Calculated properties

## ordered PtSSe$_{0.25}$Te$_{0.75}$ [No. 8], As on the S site (site 1 of 3), 1 in every 12 substituted
r2SCAN meta-GGA results
remark: doubtful: it includes the strain energy of another functional's geometry
substitution energy: 0.05 eV

## Ta$_{3}$B$_{2}$ [No. 127], P on the B site, 1 in every 12 substituted
DFT-LDA results
remark: doubtful: it includes the strain energy of another functional's geometry
substitution energy: -0.18 eV

## GeBi$_{4}$STe$_{6}$ [No. 164], Br on the Te site (site 3 of 3), 1 in every 18 substituted
SCAN results
remark: doubtful: it includes the strain energy of another functional's geometry
substitution energy: -0.24 eV

## TiPtPd [No. 62], Zr on the Ti site, 1 in every 8 substituted
PET-OMat-S (machine-learned potential) results
substitution energy: -0.22 eV